{"compound": "rhombohedral NiSiF6", "space_group": "R-3", "method": "r²SCAN+U", "electron mass (in the ab plane) [m_e]": 13, "electron mass (along c) [m_e]": 7.5}
{"compound": "CoMn(PO4)2", "space_group": "P21/m", "method": "r²SCAN+U", "electron mass (along b) [m_e]": 1.2, "electron mass (along a) [m_e]": 3.7}
{"compound": "Na2TlHoI6", "space_group": "R3", "method": "r²SCAN+rVV10", "electron mass (in the ab plane) [m_e]": 1.2, "electron mass (along c) [m_e]": 1.1}
{"compound": "monoclinic Cs3PaU2As6", "space_group": "C2/m", "method": "r²SCAN+rVV10", "electron mass (along a) [m_e]": 12, "electron mass (along b) [m_e]": 13}